At the PBEsol level, wurtzite-type GaN containing Hf at 18.8% of cation sites and charge-balancing cation vacancies at 6.25% of cation sites (zero stress, one Ga₃₆Hf₉N₄₈ special quasirandom structure (SQS), single-domain) (remark: the same calculation in r2SCAN+rVV10 missed its lab check) shows a piezoelectric constant d31 of -3.4 pm/V and a piezoelectric constant d15 of -4.0 pm/V.
At the HSE06 level, polar orthorhombic (Pca21) ZrO2 with La on 12.5% of the cation sites, Ti on 6.25% of the cation sites and compensating vacancies on 3.12% of the O sites (stress-free, one quasi-random Zr26La4Ti2O62 cell, single domain, axis 1 the long one and 3 along the polarization as counted from fluorite) (remark: not checked against measurements; the polar phase is strongly distorted) shows a piezoelectric constant d31 of 8.4 pm/V, a piezoelectric constant d32 of -6.6 pm/V, a piezoelectric constant d15 of 9.4 pm/V and a piezoelectric constant d24 of 71.6 pm/V.
According to LDA, La,Si-codoped polar orthorhombic (Pca2_1) ZrO₂ with La on 12.5% and Si on 6.25% of the cation sites and compensating vacancies on 3.12% of the O sites (cell and ions relaxed to zero stress, single Zr₂₆La₄Si₂O₆₂ SQS cell, single-domain state, 1 along the long axis, 3 along P measured from the fluorite phase) (remark: not checked against measurements; the polar phase is strongly distorted) has a piezoelectric constant d31 of -3.4 pm/V, a piezoelectric constant d32 of 2.4 pm/V, a piezoelectric constant d15 of 1.3 pm/V and a piezoelectric constant d24 of 13.7 pm/V.
According to r2SCAN+rVV10, polar Pca2₁ HfO₂ containing Sr on 9.38% of cation sites together with compensating O-site vacancies on 4.69% of O sites (cell and ions relaxed to zero stress, single Hf₂₉Sr₃O₆₁ SQS cell, single-domain state, 1 along the long axis, 3 along P measured from the fluorite phase) (remark: not checked against measurements; the polar phase is strongly distorted; uncertain, as one strain is very soft) has a piezoelectric constant d31 of 4.5 pm/V, a piezoelectric constant d32 of -2.5 pm/V, a piezoelectric constant d15 of 7.6 pm/V and a piezoelectric constant d24 of 12.5 pm/V.
According to PBEsol, polar Pca2₁ ZrO₂ containing Lu on 18.8% of cation sites together with compensating O-site vacancies on 4.69% of O sites (cell and ions relaxed to zero stress, single Zr₂₆Lu₆O₆₁ SQS cell, single-domain state, 1 along the long axis, 3 along P measured from the fluorite phase) (remark: not checked against measurements; the polar phase is strongly distorted) has a piezoelectric constant d31 of 4.1 pm/V, a piezoelectric constant d32 of -3.7 pm/V, a piezoelectric constant d15 of 3.5 pm/V and a piezoelectric constant d24 of 10.5 pm/V.
According to r2SCAN+rVV10, Pca2₁ Hf₀.₅Zr₀.₅O₂ with 6.25% V on cation sites and 3.12% N on anion sites (cell and ions relaxed to zero stress, single Hf₁₅Zr₁₅V₂O₆₂N₂ SQS cell, single-domain state, 1 along the long axis, 3 along P measured from the fluorite phase) (remark: not checked against measurements) has a piezoelectric constant d31 of -6.5 pm/V, a piezoelectric constant d32 of -2.6 pm/V, a piezoelectric constant d15 of -6.0 pm/V and a piezoelectric constant d24 of 7.5 pm/V.
According to HSE06, polar Pca2₁ Hf₀.₅Zr₀.₅O₂ containing In on 12.5% of cation sites together with compensating O-site vacancies on 3.12% of O sites (cell and ions relaxed to zero stress, single Hf₁₄Zr₁₄In₄O₆₂ SQS cell, single-domain state, 1 along the long axis, 3 along P measured from the fluorite phase) (remark: not checked against measurements) has a piezoelectric constant d31 of -3.8 pm/V, a piezoelectric constant d32 of -2.4 pm/V, a piezoelectric constant d15 of -2.0 pm/V and a piezoelectric constant d24 of 6.9 pm/V.
At the LDA level, Pca2_1 HfO₂ with 12.5 cat.% La clustered on adjacent cation sites and compensating V_O on 3.12% of O sites (fully relaxed Hf₂₈La₄O₆₂ supercell, single-domain, x_1 along the long axis and x_3 along P, with P referenced to fluorite) (remark: not checked against measurements; the polar phase is strongly distorted; uncertain, as one strain is very soft) shows a piezoelectric constant d31 of 2.3 pm/V, a piezoelectric constant d32 of -6.6 pm/V, a piezoelectric constant d15 of 14.2 pm/V and a piezoelectric constant d24 of 131.7 pm/V.
According to r2SCAN, AlN (wurtzite), Be content 12.5% and Zr content 12.5% of cation sites (zero stress, one Al₃₆Be₆Zr₆N₄₈ special quasirandom structure (SQS), single-domain) (remark: the same calculation in r2SCAN+rVV10 missed its lab check; linear only in small strains) has a piezoelectric constant d31 of -3.6 pm/V and a piezoelectric constant d15 of -1.8 pm/V.
According to r2SCAN+rVV10, AlN (wurtzite), Sc content 45.8% of cation sites (zero stress, one Al₂₆Sc₂₂N₄₈ special quasirandom structure (SQS), single-domain) (remark: uncertain, as one strain is very soft) has a piezoelectric constant d31 of -24.7 pm/V and a piezoelectric constant d15 of -1.6 pm/V.
According to r2SCAN+rVV10, polar Pca2₁ Hf₀.₅Zr₀.₅O₂ containing La on 18.8% of cation sites together with compensating O-site vacancies on 4.69% of O sites (cell and ions relaxed to zero stress, single Hf₁₃Zr₁₃La₆O₆₁ SQS cell, single-domain state, 1 along the long axis, 3 along P measured from the fluorite phase) (remark: not checked against measurements; the polar phase is strongly distorted) has a piezoelectric constant d31 of -3.5 pm/V, a piezoelectric constant d32 of 0.3 pm/V, a piezoelectric constant d15 of 5.9 pm/V and a piezoelectric constant d24 of 10.2 pm/V.
According to PBEsol, Si-doped o-ZrO₂ (Pca2₁) at 12.5% of the cation sites, with the dopants layered in successive adjacent cation planes perpendicular to a (fully relaxed Zr₂₈Si₄O₆₄ supercell, single-domain, x_1 along the long axis and x_3 along P, with P referenced to fluorite) (remark: not checked against measurements) has a piezoelectric constant d31 of 1.6 pm/V, a piezoelectric constant d32 of -3.8 pm/V, a piezoelectric constant d15 of 0.0 pm/V and a piezoelectric constant d24 of 14.2 pm/V.